Simulation summary

aqueous species CoF3(OH)(H2O)2⁻, octahedral structure, 2S + 1 = 1 by ωB97M-V/SMD//B3LYP-D4 with no outer waters (remark: a species may have a lower form) -> smallest WBI between Co and a bonded F atom 0.36, maximum Co–F bond order (Wiberg) 0.40, Co–OH Wiberg bond index 0.56, lowest Co–OH2 Wiberg bond index 0.22, max. WBI(Co–OH2) 0.27
[CoF5(H2O)]²⁻(aq), octahedral structure, 2S + 1 = 1 by ωB97M-V/SMD//B3LYP-D4 with no outer waters (remark: a species may have a lower form) -> smallest WBI between Co and a bonded F atom 0.35, maximum Co–F bond order (Wiberg) 0.40, Wiberg bond index for Co–O(aqua) 0.27